Q: What does MACE-MPA-0 (machine-learned potential) give for a neutral O interstitial in GeSi5 (Cm) (36-atom cell, Ge-rich)?
A: The formation energy is -3.32 eV.

Q: What does GGA-PBEsol give for a (001) slab of cadmium(II) selenide (CdSe) (Fm-3m, cubic) (8.5 Å thick film)?
A: The density of states within about 0.2 eV of the Fermi level is 0.182 states/eV per atom.

Q: What does GGA-PBEsol give for Ge1 La1 O7 Si1 Y1 (P1, triclinic) (remark: doubtful)?
A: The hole mass (harmonic mean over directions) is 2.225 m_e.

Task: estimate the GGA-PBE result for W2HfTiO8 (Cmm2).
Answer: density of states within about 0.4 eV of the Fermi level 0.420 states/eV per atom and energy of mixing from WTiO4 and WHfO4 in the P-421m structure -1.983 meV/atom

Q: What does GGA-PBE give for Hf2 O8 Sn1 Zr1 (I-42m, tetragonal)?
A: The static dielectric constant is 117.2.

Q: What does WC give for Li1 Ni1 O7 P2 (C2, monoclinic)?
A: The density of states within about 0.4 eV of the Fermi level is 0.347 states/eV per atom, the spin polarisation near the Fermi level is -3.15 % and the largest spin moment on one atom is 0.945 μB.

Task: estimate the GGA-PBEsol result for Mg3 S1 Se1 Te1(11-20) (P3m1, trigonal) (4.2 Å thick film).
Answer: ionization potential 6.19 eV

Task: estimate the r2SCAN meta-GGA result for a two-dimensional (2D) nanosheet of Nb1 Se4 W1 (C2/m, monoclinic) (thickness 1 layer).
Answer: work function 5.47 eV

Q: What does GGA-PBEsol give for hexagonal-diamond germanium(10-10) (P63/mmc, hexagonal) (H-terminated 6.9 Å slab)?
A: The distance between the film's outermost nuclei other than H is 4.525 Å and the shortest distance between two atoms other than H is 2.443 Å.

Task: estimate the GGA-PBEsol result for Fe(W) in a sheet of S2 Se2 V1 W1 (25% Fe substitution) (remark: doubtful).
Answer: work function 5.68 eV

Task: estimate the PET-OMat-S (machine-learned potential) result for Al1 Co1 In1 Mn1 (Imma, orthorhombic).
Answer: transverse speed of sound in a polycrystal 2.521 km/s and elastic Debye temperature 345.0 K

Task: estimate the PET-OMAD-S (machine-learned potential) result for neutral V(Ge) in a sheet of Ge1 In2 Te4 (28-atom supercell, elemental reference states).
Answer: formation energy 0.99 eV

Q: What does LAK give for a neutral Co interstitial in CoNi3Si8 (Pmmm) (24-atom cell, from the pure elements) (remark: doubtful: it includes the strain energy of another functional's geometry)?
A: The formation energy is 0.65 eV.

Task: estimate the GGA-PBE result for a neutral S-on-W antisite in a sheet of MoWS4 (36-atom cell).
Answer: electron affinity 4.97 eV

Q: What does GGA-PBE give for the (010) surface of TaVO5 (P21/m) (5.6 Å film) (remark: doubtful: the cells may differ in a second way, such as a distortion that only some of them made, so their differences needn't come from the stated change)?
A: The ionization potential is 6.92 eV.

Q: What does DFT-LDA give for Ru2TaNbO8 (Immm)?
A: The density of states within about 0.4 eV of the Fermi level is 0.645 states/eV per atom.

Task: estimate the GGA-PBEsol result for Co1 Ru1 Ta2(110) (P4/mmm, tetragonal) (6.4 Å thick film) (remark: not the ground state).
Answer: surface energy 2.42 J/m2

Q: What does GGA-PBEsol give for neutral V(Hf) (site 2 of 2) in Hf3 O8 Sn1 (Immm, orthorhombic) (simulation box of 24 atoms) (remark: doubtful: the cell isn't fully relaxed)?
A: The calculated widest gap near the Fermi level is 2.409 eV and the calculated gap between filled and empty levels is 0.000 eV.

Task: estimate the PET-MAD-S 1.6+D3(BJ) (machine-learned potential) result for Sn(Nb) in ordered Ta0.5Nb0.5P2 (Cm, monoclinic) (substitution level 1/6).
Answer: substitution energy 3.78 eV

Task: estimate the HSE06@PBE result for a neutral O interstitial in In3Al2P3As2 (Cm) (30-atom cell).
Answer: calculated widest gap near the Fermi level 1.241 eV and calculated gap between filled and empty levels 1.241 eV

Task: estimate the rev-vdW-DF2 result for neutral Ti(Sn) in S3 Se1 Sn1 Ti1 (P3m1, trigonal) (simulation box of 24 atoms).
Answer: calculated gap between filled and empty levels 0.027 eV

Task: estimate the PW91 result for CuPt-ordered InP0.5As0.5(11-20) (R3m, rhombohedral) (8.5 Å thick film).
Answer: electron affinity 4.05 eV

Q: What does MACE-MPA-0 (machine-learned potential) give for Al1 As3 Ga1 In1 (Imm2, orthorhombic)?
A: The volume is 25.5 Å³/atom.

Q: What does PBEsol+D3(BJ) give for ordered Mg0.5Zn0.5Se (R3m, rhombohedral)?
A: The mean electronic relative permittivity is 6.011.